Calculated properties

gas-phase dissociation SnPhCl3⁺ → SnCl3⁺ + Ph / ωB97M-V//ωB97X-D3(BJ) (remark: not checked against measurements) / dissociation energy at 0 K: 2.51 eV
gas-phase dissociation TeCl(OiPr)⁺ → TeCl⁺ + OiPr / ωB97M-V//ωB97X-D3(BJ) (remark: not checked against measurements; the ion is at best metastable) / dissociation energy at 0 K: 3.00 eV